{"compound": "Ga₂AlPAs₂", "space_group": "I4̄m2", "method": "GGA-PBE", "effective mass of electrons [m_e]": 0.09}
{"compound": "Cd₂AsP₃", "space_group": "C2", "method": "GGA-PBEsol", "effective mass of electrons [m_e]": 0.28}
{"compound": "ScBiAl₂O₆", "space_group": "R3", "method": "WC", "effective mass of electrons [m_e]": 0.54}
{"compound": "As₄S₃Se₃", "space_group": "Cm", "method": "GLLB-SC", "effective mass of electrons [m_e]": 0.27}